First-principles data

crystal, symmetry, case, theory, remark, result
Co4Pt6Ni2CuAu3, P1, -, hybrid DFT (HSE06), doubtful: it includes the strain energy of another functional's geometry, formation energy -0.19 eV/atom
(11-20)-oriented beta-strontium cyanamide surface, R-3m, 3.9 Å film, SG4, doubtful: it includes the strain energy of another functional's geometry, surface energy 0.46 J/m2